First-principles data

| compound | space group | system | method | remark | result |
|---|---|---|---|---|---|
| rubidium radium sulfide (Rb2Ra2S3) | C2/m | - | DFT (r2SCAN) | - | volume 43.6 Å³ per atom |
| CuIrGeS4 | Imma | - | DFT (PBEsol) | doubtful | mean electronic relative permittivity 13.25; mean lattice thermal conductivity at 300 K 15.44 W/(m K); mean lattice thermal conductivity at 300 K with a single isotope of each element 15.68 W/(m K); long-wavelength refractive index (mean over directions) 3.640 |
| strontium scandium oxide (SrSc2O4) | Fd-3m | - | v2-sregTM | - | computed smallest direct gap 4.097 eV |
| Ag-Cu-Sn compound AgCuSn | I4/mmm | - | DFT (r2SCAN) | - | computed band gap 0.00 eV |
| wurtzite BeTe | P63mc | +1.5% biaxial strain in the (11-20) plane, other dimensions held | PET-OMat-S (machine-learned potential) | - | energy relative to the unstrained cell 4.268 meV/atom; mean in-plane stress, positive in tension 1.943 GPa |
| Ge3Ga3Sb3SeS2 | P31m | -2% strain applied along the [11-20] axis | r2SCAN+D3(BJ) | - | volume 26.1 Å³ per atom |
| mercury gallium bromide (HgGaBr) | P3m1 | in the unit cell of HgGaCl | vdW-DF-cx | - | computed band gap 0.00 eV |
| Hf-Cu-Pt compound HfCu4Pt | F-43m | - | DFT (r2SCAN) | - | density 13.12 g/cm³; mean distance to the nearest neighbour 2.545 Å; lattice constant a 6.824 Å; mean distance from the Cu site to its 6 nearest neighbours 2.413 Å |